{"compound": "CaGeO3", "space_group": "C2/c, No. 15", "method": "r2SCAN", "formation energy [eV/atom]": -2.52, "observed": "CaGeO3 (triclinic, P-1): formation enthalpy = -1285.3 kJ/mol, or -2.6642 eV/atom (298 K)"}
{"compound": "soluble anhydrite (CaSO4)", "space_group": "P6222, No. 180", "method": "r2SCAN", "formation energy [eV/atom]": -2.38, "observed": "formation enthalpy = -339.21 kcal/mol (soluble, β)"}
{"compound": "MoO2(HPO4)·H2O", "space_group": "P21/m, No. 11", "method": "r2SCAN+rVV10", "formation energy [eV/atom]": -1.79}
{"compound": "Na4Al3Si3O12I", "space_group": "P-43n", "method": "r2SCAN", "formation energy [eV/atom]": -2.87}
{"compound": "CeLi8O6", "space_group": "R-3, No. 148", "method": "r2SCAN", "formation energy [eV/atom]": -2.31}
{"compound": "Sn3F8", "space_group": "P21/c, No. 14", "method": "r2SCAN+rVV10", "formation energy [eV/atom]": -2.62}
{"compound": "SnZrO4", "space_group": "Cmmm, No. 65", "method": "r2SCAN", "formation energy [eV/atom]": -2.76}
{"compound": "MoInSr2O6", "space_group": "P21/c, No. 14", "method": "r2SCAN+U", "formation energy [eV/atom]": -2.58}
{"compound": "V2Ga2O7", "space_group": "C2/c, No. 15", "method": "r2SCAN+U", "formation energy [eV/atom]": -2.26}
{"compound": "ordered ZnGe0.5Si0.5As2", "space_group": "I-42m, No. 121", "method": "r2SCAN", "formation energy [eV/atom]": -0.22}
{"compound": "Mn2As", "space_group": "P4/nmm", "method": "r2SCAN", "formation energy [eV/atom]": -0.36}
{"compound": "CePdP", "space_group": "P63/mmc", "method": "r2SCAN", "formation energy [eV/atom]": -1.38}